DFT results

We ran r2SCAN+rVV10 on Cu(001) on Ti-ended PbTiO3(100) (tetragonal perovskite structure) and found that its interlayer distance at the interface is 2.00 Å.
When W(110) deposited on β-gallia-type Al2O3(100) is calculated with r2SCAN+rVV10, the interlayer distance at the interface is 2.43 Å.
When Rh(001) deposited on YAlO3(100) is calculated with r2SCAN+rVV10, the interlayer distance at the interface is 1.85 Å.
When Ti(0001) deposited on NiGe(011) is calculated with r2SCAN+rVV10, the interlayer distance at the interface is 1.60 Å.
When Ga(010) deposited on ZnTiO3(10−14) is calculated with r2SCAN+rVV10, the interlayer distance at the interface is 1.44 Å.
When TiN(001) on Ta2O5(110) (B-type pentoxide structure) is calculated with r2SCAN+rVV10, the interlayer distance at the interface is 2.03 Å.
We ran r2SCAN+rVV10 on Al(111) deposited on NiGe(111) and found that its interlayer distance at the interface is 1.89 Å.
We ran r2SCAN+rVV10 on Co(0001) deposited on ThO2(111) and found that its interlayer distance at the interface is 1.80 Å.
When Hf(0001) deposited on ReO3(110) is calculated with r2SCAN+rVV10, the interlayer distance at the interface is 0.61 Å.
We ran r2SCAN+rVV10 on Bi(0001) on Li3PO4(010) (lithiophosphate structure) and found that its interlayer distance at the interface is 2.95 Å.
We ran r2SCAN+rVV10 on Li(110) deposited on LaScO3(001) and found that its interlayer distance at the interface is 1.43 Å.
We ran r2SCAN+rVV10 on Pb(001) on Mo2C(101) (ζ-Fe2N structure) and found that its interlayer distance at the interface is 1.90 Å.